DFT results

| formula | symmetry | case | theory | remark | result |
|---|---|---|---|---|---|
| w-BN | P63mc | +1.5% uniaxial strain along [0001] | PBE+D3(BJ) | - | strain-induced change in total energy 4.014 meV/atom; axial stress under uniaxial loading (tensile positive) 14.82 GPa |
| Mg6 S4 Se1 Te1 | P3 | -2.4% isotropic strain within the (0001) plane | PET-OMat-S (machine-learned potential) | - | strain-induced change in total energy 7.516 meV/atom; average in-plane stress (tensile positive) -2.037 GPa |
| Mo2 S2 Se1 Te1 | P3m1 | +1% isotropic strain within the (0001) plane | r2SCAN+rVV10 | - | strain-induced change in total energy 2.885 meV/atom; average in-plane stress (tensile positive) 2.231 GPa |
| Li4 O8 Se1 Te1 | Amm2 | +1.5% isotropic strain within the (001) plane | DFT-PBEsol | - | strain-induced change in total energy 0.884 meV/atom; average in-plane stress (tensile positive) 1.100 GPa |
| paraelectric LiNbO3 | - | [1-100] axis strained uniaxially by +2% | DFT-PBEsol | - | strain-induced change in total energy 2.731 meV/atom; axial stress under uniaxial loading (tensile positive) 4.414 GPa |
| Mg3ZnO4 | R-3m | +1% uniaxial strain along [11-20], other dimensions held | MACE-MPA-0 (machine-learned potential) | - | strain-induced change in total energy 0.892 meV/atom; axial stress under uniaxial loading (tensile positive) 2.893 GPa |
| MgZnSiO4 | C2/m | -3% uniaxial strain along [010], other dimensions held | CHGNet 0.3.0 (machine-learned potential) | - | strain-induced change in total energy 4.857 meV/atom; axial stress under uniaxial loading (tensile positive) -5.128 GPa |
| Ba1 O6 Sr1 Ta2 | P4/mmm | [100] axis strained uniaxially by -1.6% | DFT-PBE | - | strain-induced change in total energy 3.020 meV/atom; axial stress under uniaxial loading (tensile positive) -4.828 GPa |
| ordered Sn0.5Si0.5O2 | P2_1 | [100] axis strained uniaxially by +1.2% | DFT-r2SCAN | - | strain-induced change in total energy 0.044 meV/atom; axial stress under uniaxial loading (tensile positive) 0.345 GPa |
| HfZr3O8 | Amm2 | -3% biaxial strain in the (001) plane | PET-MAD-S 1.6+D3(BJ) (machine-learned potential) | - | strain-induced change in total energy 38.33 meV/atom; average in-plane stress (tensile positive) -19.18 GPa |
| Co1 Ru4 | R-3m | +2.4% (0001) biaxial strain, out-of-plane dimension fixed | PET-OMat-S (machine-learned potential) | - | strain-induced change in total energy 28.80 meV/atom; average in-plane stress (tensile positive) 13.64 GPa |
| C54-TiSi2 | - | +1.5% isotropic strain within the (001) plane | SevenNet-l3i5 (machine-learned potential) | - | strain-induced change in total energy 5.325 meV/atom; average in-plane stress (tensile positive) 3.917 GPa |
| S2 W1 | - | sheet, under an in-plane biaxial strain of +4% | DFT-PBEsol | - | strain-induced change in total energy 48.12 meV/atom; avg. in-plane σ2D (tension > 0) 6.385 N/m |
| ordered CdSe0.75Te0.25 | P3m1 | -2.4% isotropic strain within the (0001) plane | DFT (LDA) | - | strain-induced change in total energy 9.022 meV/atom; average in-plane stress (tensile positive) -2.078 GPa |
| Al1 Ga1 In2 Se6 | R3 | [0001] axis strained uniaxially by +1% | CHGNet 0.3.0 (machine-learned potential) | - | strain-induced change in total energy 0.203 meV/atom; axial stress under uniaxial loading (tensile positive) 0.261 GPa |
| As1 Ga3 O12 P2 | C2 | -0.8% isotropic strain within the (100) plane | MACE-MPA-0+D3(BJ) (machine-learned potential) | - | strain-induced change in total energy 0.412 meV/atom; average in-plane stress (tensile positive) -0.621 GPa |
| Cu1 Lu1 S3 Sr1 | Cmcm | +1.5% isotropic strain within the (001) plane | PET-OMAD-S (machine-learned potential) | - | strain-induced change in total energy 3.744 meV/atom; average in-plane stress (tensile positive) 1.925 GPa |
| alpha-NaVO3 | - | +2% isotropic strain within the (001) plane | PET-MAD-S 1.6 (machine-learned potential) | - | strain-induced change in total energy 1.979 meV/atom; average in-plane stress (tensile positive) 1.095 GPa |
| Br1 Cl3 Cs2 Rb2 | P4mm | -0.8% isotropic strain within the (100) plane | PBE+D4 | - | strain-induced change in total energy 0.450 meV/atom; average in-plane stress (tensile positive) -0.264 GPa |
| Bi2 Ca1 Mn1 | I-4m2 | [100] axis strained uniaxially by +4.5% | PET-OMat-S (machine-learned potential) | - | strain-induced change in total energy 9.037 meV/atom; axial stress under uniaxial loading (tensile positive) 2.388 GPa |
| MgHgS2 | R3m | -3% biaxial strain in the (0001) plane | PET-MAD-S 1.6 (machine-learned potential) | - | strain-induced change in total energy 13.54 meV/atom; average in-plane stress (tensile positive) -2.967 GPa |
| K4 P2 Zn1 | R-3m | +1.5% [0001]/[1-100] shear strain | DFT-r2SCAN | - | strain-induced change in total energy 0.117 meV/atom; shearing stress (τ) 0.076 GPa |
| Cu2WS4 | - | sheet, +1% biaxial strain in its plane | DFT-r2SCAN | - | strain-induced change in total energy 1.421 meV/atom; avg. in-plane σ2D (tension > 0) 0.577 N/m |
| Ag2 O6 Si1 Te1 | R3 | +2.4% isotropic strain within the (0001) plane | DFT (LDA) | doubtful | strain-induced change in total energy 11.60 meV/atom |
| SnGeTe2 | R-3m | +2% biaxial strain in the (11-20) plane, other dimensions held | DFT-PBEsol | - | strain-induced change in total energy 8.530 meV/atom; average in-plane stress (tensile positive) 2.299 GPa |
| Mg1 Ni2 O3 | P-3m1 | -3% (0001) biaxial strain, out-of-plane dimension fixed | PET-OMat-S (machine-learned potential) | - | strain-induced change in total energy 22.89 meV/atom; average in-plane stress (tensile positive) -13.89 GPa |
| ordered In0.5Ga0.5Se | - | sheet, under an in-plane biaxial strain of +4% | DFT-PBEsol | - | strain-induced change in total energy 22.51 meV/atom; avg. in-plane σ2D (tension > 0) 2.677 N/m |
| CuPt-ordered GaP0.5As0.5 | R3m | +1.5% isotropic strain within the (0001) plane | PET-MAD-S 1.6 (machine-learned potential) | - | strain-induced change in total energy 4.748 meV/atom; average in-plane stress (tensile positive) 2.314 GPa |
| CsTlBrF2 | Imm2 | +2% uniaxial strain along [001], other dimensions held | DFT-PBE | - | strain-induced change in total energy 0.838 meV/atom; axial stress under uniaxial loading (tensile positive) 0.459 GPa |
| CaZnFe4O8 | R3m | -4.5% uniaxial strain along [1-100], other dimensions held | SevenNet-0 (machine-learned potential) | - | strain-induced change in total energy 16.37 meV/atom; axial stress under uniaxial loading (tensile positive) -9.868 GPa |
| Si4 Ta1 Ti1 | F222 | [100] axis strained uniaxially by -2.4% | MACE-MPA-0 (machine-learned potential) | - | strain-induced change in total energy 8.078 meV/atom; axial stress under uniaxial loading (tensile positive) -7.562 GPa |
| In2PAs | P3m1 | +3% biaxial strain in the (0001) plane | DFT-PBEsol | - | strain-induced change in total energy 17.25 meV/atom; average in-plane stress (tensile positive) 3.342 GPa |